Simulation summary

* hexagonal Cu2La (P6/mmm, No. 191), neutral Cu vacancy (V_{Cu}), 36-atom host supercell, La-rich regime: PBEsol formation enthalpy 0.55 eV
* marcasite-type RuSb2 (Pnnm, No. 58), neutral Sb vacancy (V_{Sb}), 24-atom host supercell, Sb-rich regime: PBEsol formation enthalpy 3.45 eV
* orthorhombic NbLi3S2Te2 (Cmm2, No. 35), neutral antisite S on the Te sublattice (S_{Te}), 32-atom simulation cell, with respect to the elemental phases: PET-OMat-S (machine-learned potential) formation enthalpy -0.99 eV
* triclinic Ti6CN5 (P-1, No. 2), neutral Ti vacancy (V_{Ti}) (next to 6 N), 24-atom simulation cell, with respect to the elemental phases: PBEsol formation enthalpy 4.15 eV
* wolframite-type ScTaO4 (P2/c), neutral Sc vacancy, 24-atom cell, from the pure elements: PBEsol formation enthalpy 14.73 eV
* rhombohedral Ga7P4As3 (R3, No. 146), neutral native P interstitial (P_{i}), 42-atom simulation cell, with respect to the elemental phases: PW91 (remark: doubtful: it includes the strain energy of another functional's geometry) formation enthalpy 3.85 eV
* triclinic SnSi3Ge4 (P1, No. 1), neutral antisite Si on the Ge sublattice (Si_{Ge}) (site 6 of 8), 32-atom simulation cell, with respect to the elemental phases: PET-OMAD-S (machine-learned potential) formation enthalpy 0.04 eV
* monoclinic Cd8Se5Te3 (Cm, No. 8), neutral Se vacancy (V_{Se}) (site 3 of 5), 32-atom simulation cell, with respect to the elemental phases: r²SCAN (remark: doubtful: it includes the strain energy of another functional's geometry) formation enthalpy 2.76 eV
* corundum-type Rh2O3, neutral native O interstitial (O_{i}), 40-atom host supercell, Rh-rich regime: r2SCAN+rVV10 (remark: doubtful: it includes the strain energy of another functional's geometry) formation enthalpy 4.07 eV
* RhIrO4 (Cmmm), neutral O vacancy (next to 2 Ir and 1 Rh), 24-atom cell, from the pure elements: PBEsol formation enthalpy 3.29 eV
* monoclinic Si5C4Ge (Cm, No. 8), neutral C vacancy (V_{C}) (site 2 of 2), 30-atom simulation cell, with respect to the elemental phases: PBE formation enthalpy 3.14 eV
* Hf2Zr2N3 (R3m), neutral N vacancy (next to 3 Hf and 3 Zr), 28-atom cell, from the pure elements: rSCAN (remark: doubtful: it includes the strain energy of another functional's geometry) formation enthalpy 3.69 eV
* rhombohedral TaZrC2 (R-3m, No. 166), neutral Ta vacancy (V_{Ta}), 28-atom simulation cell, with respect to the elemental phases: PBEsol formation enthalpy 6.88 eV
* monoclinic AlIn5N2Sb4 (Pm, No. 6), neutral Cu interstitial defect (Cu_{i}), 24-atom simulation cell, with respect to the elemental phases: PBE formation enthalpy 0.57 eV
* monoclinic Nb2Ta3C5 (C2/m, No. 12), neutral Nb vacancy (V_{Nb}), 30-atom simulation cell, with respect to the elemental phases: PBE (remark: doubtful: it includes the strain energy of another functional's geometry) formation enthalpy 3.76 eV
* trigonal Ga4TeSe2S (P3m1, No. 156), neutral antisite Ga on the Te sublattice (Ga_{Te}), 32-atom simulation cell, with respect to the elemental phases: PET-OMat-S+D3(BJ) (machine-learned potential) formation enthalpy 1.79 eV
* wurtzite AlN, neutral H interstitial defect (H_{i}), 36-atom host supercell, Al-rich regime: PET-OMat-S (machine-learned potential) formation enthalpy 2.81 eV
* rhombohedral Al3InO6 (R3, No. 146), neutral Al vacancy (V_{Al}) (site 1 of 3), 40-atom simulation cell, with respect to the elemental phases: rVV10 (remark: doubtful: it includes the strain energy of another functional's geometry) formation enthalpy 11.31 eV
* C14 Al2Hf, neutral Hf vacancy (V_{Hf}), 36-atom host supercell, Al-rich regime: r²SCAN formation enthalpy 1.54 eV
* NbWS3Te (P3m1), neutral S vacancy (site 2 of 3), 24-atom cell, from the pure elements: LDA (remark: doubtful: it includes the strain energy of another functional's geometry) formation enthalpy 3.01 eV
* Sc3Al2N5 (R-3m), neutral Al vacancy, 40-atom cell, from the pure elements: PET-OMat-S (machine-learned potential) formation enthalpy 7.88 eV
* tetragonal FeBiO2S (P4mm, No. 99), neutral antisite Bi on the Fe sublattice (Bi_{Fe}), 30-atom simulation cell, with respect to the elemental phases: r²SCAN (remark: doubtful: it includes the strain energy of another functional's geometry) formation enthalpy 2.16 eV
* cubic PtVTi2 (Fm-3m, No. 225), neutral Pt vacancy (Vac_{Pt}), 32-atom simulation cell, with respect to the elemental phases: SevenNet-l3i5 (machine-learned potential) formation enthalpy 4.27 eV
* orthorhombic TlCu2LaBa2O7 (Pmm2, No. 25), neutral O vacancy (V_{O}) (site 4 of 4), 26-atom simulation cell, with respect to the elemental phases: PBE (remark: doubtful: it includes the strain energy of another functional's geometry) formation enthalpy 2.26 eV